First-principles data

hexagonal-diamond Ge in P63/mmc (+4.5% shear strain between [1-100] and [0001]) was studied in GFN1-xTB (tight binding), where its wavenumber of the lowest-lying optical phonon at the Brillouin zone centre (negative if imaginary) equals 48.86 cm⁻¹.
Zr3Ge3N8 in R3, no. 146 ((0001) plane strained biaxially by +0.8%) was studied in PBEsol, where its calculated E_g equals 1.0 eV.
Within LAK, Hg3Te2S in P-3m1, no. 164 (remark: doubtful) is found to have a density of states within about 0.2 eV of the Fermi energy of 0.436 states/eV per atom.
aluminum arsenate in I-4, no. 82 (uniaxially strained by -1% along [001]) was studied in GW (G0W0@PBE), where its calculated smallest direct gap equals 7.709 eV.